At the HSE06+D3(BJ) level, a neutral Cl vacancy (V(Cl)) (next to 2 Br, 4 Cl, 4 Cs and 4 Rb) in ordered Cs0.5Rb0.5Cl0.75Br0.25 (Pmm2) (+0.8% biaxial strain in the (100) plane ({110} in the parent tetragonal cell), 32-atom supercell) shows a computed widest gap near the Fermi level of 4.429 eV, a computed gap between filled and empty levels of 0.588 eV, a net spin moment of the cell of 1 μB and a largest spin moment on one atom of 0.010 μB. At the r²SCAN+D3(BJ) level, neutral antisite Al on the As sublattice (Al(As)) in Al3As2P (Imm2) (30 atoms per supercell) shows a computed widest gap near the Fermi level of 0.467 eV and a computed gap between filled and empty levels of 0.000 eV. Experimentally, undoped KTa0.5Nb0.5O3 (alloy) has a band gap of 3.6 eV. At the HSE06@PBE level, the neutral O self-interstitial (O(i)) in ordered KTa0.5Nb0.5O3 (Amm2) (30 atoms per supercell) shows a computed widest gap near the Fermi level of 3.859 eV and a computed gap between filled and empty levels of 3.859 eV. At the HSE06@PBE level, a sheet of BiSb3S3Te3 shows a computed widest gap near the Fermi level of 1.120 eV and a computed gap between filled and empty levels of 1.120 eV.